DFT results

According to transition-state theory on ωB97M-V//r2SCAN+rVV10, the reaction [C4H9S]* + ZnEt2 → Et* + [C4H9S]ZnEt (ZnEt2 = diethylzinc) at a full inhibitor layer of butanethiol (bound by BuSH + OH* → C4H9S* + H2O; 3.3 per nm²), less one molecule per cell, on amorphous HfO2 with 6.7 OH/nm² (1.19 nm² cell, gas at 10 Pa) (remark: not checked against measurements; one patch of a glass that a learned potential made; with estimated vibrations) has a log10 of the rate constant from the adsorbed state in s⁻¹ at 250 °C of 3.0.